compound, space group, method, remark, ω_max(Γ) [cm⁻¹]
CoTiTa2O8, #12, r2SCAN+U, without LO-TO splitting, 842